{"compound": "amorphous InGaZnO_x (In/Ga/Zn molar ratio 1/1/2)", "system": "O atom (bonded to 4 Zn; 2.70 Å from the defect) at interstitial H (charge -1; as H on metal; nearest metals Zn at 1.7 Å, In at 2.1 Å, Zn at 2.3 Å, Ga at 2.6 Å and In at 3.2 Å)", "method": "HSE06 on r2SCAN geometries", "remark": "such values missed their lab check; a learned potential made the glass; usually not the lowest form at this charge", "¹⁷O QCC (C_Q) [MHz]": -2.30}